Calculations on the reaction Ga(CH3)3(g) + H* → Ga(CH3)2* + CH4(g) (exchange with a surface group; the two bonds swap partners) at a surface Si atom on H-covered Si(111) (1.15 nm² cell) with r²SCAN+rVV10 (remark: not checked against measurements) yield an activation barrier (from the adsorbed state) of 1.11 eV, a transition-state energy (relative to the separated reactants) of 0.74 eV, a reverse barrier (from the adsorbed products) of 1.81 eV and an overall barrier (largest rise from any state to a later one, desorption included) of 1.11 eV.

With r²SCAN+rVV10, we obtain for the etch step (*Ge)SiH3 + H(g) → *Ge• + SiH4(g) (H• breaking the last Si-Ge back bond, from the Si side) on Ge(111):H with one H per top Ge (1.25 nm² cell) (remark: this method missed its lab check on barriers; no saddle was found; semilocal DFT tends to lower or remove radicals' barriers) an activation barrier (from the start of the path) of 0.00 eV and an overall barrier (largest rise from any state to a later one, desorption included) of 0.17 eV.

With r²SCAN+rVV10, we obtain for the reaction CH3* + H* → CH4(g) (recombinative desorption) at two top atoms that face each other across a trough (Al-CH3 and Sb-H) on otherwise unpassivated AlSb(110) surface (1.61 nm² cell) (remark: this method missed its lab check on barriers) an activation barrier of 1.02 eV and a reverse barrier (from the adsorbed products) of 1.70 eV.

With rev-vdW-DF2//r²SCAN+rVV10, we obtain for the reaction N-H* + CoCp(CO)2 → N-Co(CO)2* + CpH (first ligand exchange) on β-Si₃N₄(0001), surface coverage 6.0 NH₂ nm⁻² and 6.0 NH nm⁻² (1.50 nm² cell) (remark: r2SCAN+rVV10 missed its lab check on barriers) an activation barrier (from the adsorbed state) of 2.05 eV, a transition-state energy (relative to the separated reactants) of 1.58 eV and a reverse barrier (from the adsorbed products) of 0.36 eV.

Calculations on the etch step HCl(g) → Cl (on 2 Sr) + H (on 1 OH), with the surface's Sr-O parted (HCl splitting its H-Cl bond, starting over Sr and O) on tetragonal SrTiO₃(001) (SrO termination), hydroxylated: 3.3 nm⁻² OH bridging two Sr, 3.3 nm⁻² lattice OH (1.21 nm² cell) with r²SCAN+rVV10 (remark: not checked against measurements; no saddle was found; the surface is metastable, as it has a lower form) yield an activation barrier (from the start of the path) of 0.00 eV.

Calculations on the etch step (*Ge)2(*GeH)Si(OH) + HF(g) → (*Ge)2SiF(OH) + *GeH2 (HF breaking the Si-Ge dimer bond) on Si₀.₅Ge₀.₅(100) surface with OH on the Si atom and H on the Ge atom of every dimer, on alternating sides of the dimer row (at the Si that starts bonded to O at 1.66, Ge at 2.39, Ge at 2.39 and Ge at 2.46 Å, whose 2.46 Å bond breaks, 1.22 nm² cell) with RPBE//r²SCAN+rVV10 (remark: r2SCAN+rVV10 missed its lab check on barriers; one random arrangement of the alloy) yield an activation barrier (from the adsorbed state) of 1.63 eV, a transition-state energy (relative to the separated reactants) of 1.27 eV and a reverse barrier of 2.10 eV.

Calculations on the reaction AsH2C(CH3)3(g) → AsHC(CH3)3* + H* (dissociative adsorption; AsHC(CH3)3 goes to the Ge atom and H to the Sn atom) at neighbouring atoms of two dimers in one row (bare Ge and bare Sn) on clean Ge(001)-2×1 (2.56 nm² cell) with RPBE//r²SCAN+rVV10 (remark: r2SCAN+rVV10 missed its lab check on barriers) yield an activation barrier (from the adsorbed state) of 0.71 eV, a transition-state energy (relative to the separated reactants) of 0.49 eV and a reverse barrier of 0.58 eV.

With RPBE//r²SCAN+rVV10, we obtain for the reaction H2Se(g) → SeH* + H* (dissociative adsorption; SeH goes to the Ga atom and H to the As atom) at two bonded surface atoms (bare Ga and bare As) on clean GaAs(110) (1.35 nm² cell) (remark: r2SCAN+rVV10 missed its lab check on barriers) an activation barrier (from the adsorbed state) of 0.73 eV, a transition-state energy (relative to the separated reactants) of 0.49 eV and a reverse barrier of 0.96 eV.

With r²SCAN+rVV10, we obtain for the reaction ZrCp(NMe2)3 → Zr(C5H5)(NMe2)2* + NMe2* (dissociative adsorption) on bare monoclinic HfO₂(1̄11) (1.31 nm² cell) (remark: this method missed its lab check on barriers; a more strongly bound state lies off this path) an activation barrier (from the adsorbed state) of 0.84 eV and an overall barrier (largest rise from any state to a later one) of 0.84 eV.

Calculations on the reaction NH2* + H2O2 → OOH* + NH3 (surface group's replacement) on AlN (101̄0) facet with one Al–NH₂ bond per top Al and one N–H bond per top N (0.93 nm² cell) with RPBE//r²SCAN+rVV10 (remark: not checked against measurements; other bonds change too) yield an activation barrier (from the adsorbed state) of 0.97 eV, a transition-state energy (relative to the separated reactants) of 0.80 eV and a reverse barrier (from an intermediate) of 0.21 eV.

Calculations on the reaction Ti-O + CH3OH → Ti-OCH3 + H-O of one molecule with one Ti-O bond in TiO₂ (amorphous) (at one 1.97 Å bond picked as typical, with the attacked Ti bonded to 6 O, and the leaving O to 3 Ti at angles of 102° and 145° to the bond) with rev-vdW-DF2 on r²SCAN+rVV10 geometries (remark: barely checked against measurements; a learned potential made the glass; other bonds change too; probably about 0.2 eV too low, to judge by coupled cluster on molecules; the search is unsure in glasses with a metal; includes the molecule's move from another atom, where it may react more easily; the attacked bond doesn't fully break) yield an activation barrier (from the molecule's lowest state beside the bond) of 1.78 eV.

Calculations on the reaction N-Ta(NMe2)4* + N → N-Ta(NMe2)3(NMeCH2)* + NH (hydrogen abstraction by a radical; following N-H* + Ta(NMe2)5 → N-Ta(NMe2)4* + HNMe2; the grafted Ta is bonded to one N of the surface) on TaN(0001) (θ phase), NH-terminated with every next-layer N site filled by NH (0.89 nm² cell) with r²SCAN+rVV10 (remark: not checked against measurements) yield an activation barrier (from the adsorbed state) of 0.58 eV and a reverse barrier (from the adsorbed products) of 1.04 eV.

Calculations on the ligand transfer Cl* + SiI(CH3)3 → I* + SiCl(CH3)3, which hands I to a top Ni atom (originally bonded to 5 Cl) on NiCl2(10-14) (1.44 nm² cell) with HSE06-D3(BJ)//r²SCAN+rVV10 (remark: r2SCAN+rVV10 missed its lab check on barriers) yield an activation barrier (from the adsorbed state) of 1.11 eV, a transition-state energy (relative to the separated reactants) of 0.28 eV and a reverse barrier (from the adsorbed products) of 0.53 eV.

With rev-vdW-DF2//r²SCAN+rVV10, we obtain for the reaction O-H* + As(NMe2)3 → O-As(NMe2)2* + HNMe2 (first ligand exchange) on hydroxylated α-Al₂O₃(0001) slab carrying 15.3 bridging OH groups per square nanometre (1.37 nm² cell) (remark: r2SCAN+rVV10 missed its lab check on barriers) an activation barrier (from the adsorbed state) of 1.04 eV, a transition-state energy (relative to the separated reactants) of 0.39 eV and a reverse barrier (from the adsorbed products) of 0.02 eV.

Calculations on the reaction O-H* + Si(OMe)4 + MeNH2 → O-Si(OMe)3* + MeOH + MeNH2 (first ligand exchange) on α-cristobalite SiO₂(101) at a hydroxyl coverage of 4.9 nm⁻² (one OH per silanol Si) (1.63 nm² cell) with RPBE//r²SCAN+rVV10 (remark: r2SCAN+rVV10 missed its lab check on barriers) yield an activation barrier (from the adsorbed state) of 0.62 eV, a transition-state energy (relative to the separated reactants) of 0.49 eV, a reverse barrier (from the adsorbed products) of 1.17 eV and an overall barrier (largest rise from any state to a later one, desorption included) of 0.62 eV.

Calculations on the reaction Si-O + NH3 → Si-NH2 + H-O of one molecule with one Si-O bond in HfSiO₄ (amorphous) (at one 1.6 Å bond picked for a low transition state, with the attacked Si bonded to 4 O, and the leaving O to 2 Si at an angle of 130° to the bond) with PBE0-D3(BJ) on r²SCAN+rVV10 geometries (remark: barely checked against measurements; a learned potential made the glass; other bonds change too; probably about 0.2 eV too low, to judge by coupled cluster on molecules; the search is unsure in glasses with a metal; includes the molecule's move from another atom, where it may react more easily; the attacked bond doesn't fully break) yield an activation barrier (from the molecule's lowest state beside the bond) of 1.44 eV.